Calculated properties

* 4H-silicon carbide, gadolinium-on-silicon substitution, 4H polytype, quasicubic silicon site, -1 charge state, defect density 1 × 10²⁰ cm⁻³, without phonon-electron scattering: r2SCAN + T-matrix and Boltzmann transport (remark: this method missed its lab check on dopants that give free carriers) mean phonon-defect scattering rate at 2 THz (mass perturbation only) 2.2 ns⁻¹, mean phonon-defect scattering rate at 3 THz (mass perturbation only) 21 ns⁻¹, mean phonon-defect scattering rate at 4 THz (mass perturbation only) 250 ns⁻¹, mean phonon-defect scattering rate at 6 THz (mass perturbation only) 180 ns⁻¹, mean phonon-defect scattering rate at 8 THz (mass perturbation only) 66 ns⁻¹, mean phonon-defect scattering rate at 12 THz (mass perturbation only) 66 ns⁻¹